RuCs2ClBr5 (I4mm, no. 107)
functional: DFT (PBEsol)
K_0: 12 GPa

AlGaBN3 (Imm2, no. 44)
functional: PBEsol+D3(BJ)-ATM
K_0: 244 GPa

ScLuGe2 (Amm2, no. 38)
functional: DFT (PBEsol)
K_0: 95 GPa

IrZr5 (Cmmm, no. 65)
functional: DFT (PBEsol)
K_0: 123 GPa

MoMgCl6 (R-3, no. 148)
functional: DFT (r2SCAN)
K_0: 30 GPa

molybdenum diarsenide (C2/m, no. 12), started as C2/m
functional: DFT (r2SCAN)
K_0: 150 GPa

MoTi3Hf2N6 (P-3m1, no. 164)
functional: DFT (PBEsol)
K_0: 295 GPa

Nb5HfC3N3 (P3m1, no. 156)
functional: MACE-MPA-0 (machine-learned potential)
K_0: 327 GPa

HfSr2Se4 (Pbam, no. 55)
functional: SevenNet-l3i5+D3(BJ) (machine-learned potential)
K_0: 51 GPa

Cs8AsPI2 (C2/m, no. 12)
functional: DFT (PBEsol)
remark: doubtful: it relaxed to a cell whose proportions differ from the given one's by over 8%
K_0: 8 GPa

Ru6Ti2B (Fm-3m, no. 225)
functional: DFT (PBEsol)
K_0: 272 GPa

SnZn2Zr2 (Cmmm, no. 65)
functional: DFT (PBEsol)
K_0: 116 GPa

Hg2Mn2STe3 (R3m, no. 160)
functional: MACE-MPA-0 (machine-learned potential)
K_0: 39 GPa

B2 PtSc
functional: PET-OMAD-S (machine-learned potential)
K_0: 137 GPa

GaZnTiHf (I-4m2, no. 119)
functional: hybrid DFT (HSE06)
K_0: 117 GPa

ThNa2K2S4 (C2/m, no. 12)
functional: DFT (PBEsol)
K_0: 26 GPa

Sr5BaS2Se4 (C2/m, no. 12)
functional: HISS
K_0: 47 GPa

MoV (Pm-3m, no. 221)
functional: PET-OMAD-S (machine-learned potential)
K_0: 215 GPa

Li2K2SeTe (P4mm, no. 99)
functional: HISS
K_0: 24 GPa

Sn2Ge3Si3 (Cmm2)
functional: DFT (r2SCAN)
K_0: 70 GPa

AuTi3N (P6_3/mmc, no. 194)
functional: DFT (PBEsol)
K_0: 171 GPa

Ag2BaSiS4 (I222, no. 23)
functional: DFT (PBEsol)
K_0: 50 GPa

Ta3Te (Pm-3n, no. 223)
functional: DFT (PBEsol)
K_0: 195 GPa

AgLiBeGeS4 (I-4, no. 82)
functional: CAM-B3LYP+SOC
K_0: 61 GPa